DFT results

formula; symmetry; functional; result
Pt4Ta4SiGe3; Pm; r²SCAN; "average nearest-neighbor distance around Si (CN = 9) 2.603 Å; average nearest-neighbor distance around Ge (CN = 9) 2.652 Å"
Zr4Mo4Si3Ge; Pm; r²SCAN; "average nearest-neighbor distance around Si (CN = 9) 2.701 Å; average nearest-neighbor distance around Ge (CN = 9) 2.733 Å"
Sn3Zr8SiGe4; Cm; r²SCAN; "average nearest-neighbor distance around Si (CN = 9) 2.767 Å; average nearest-neighbor distance around Sn (CN = 9) 2.917 Å"
Mo4Zr4SiGe3; Pm; r²SCAN; "average nearest-neighbor distance around Si (CN = 9) 2.699 Å; average nearest-neighbor distance around Ge (CN = 9) 2.734 Å"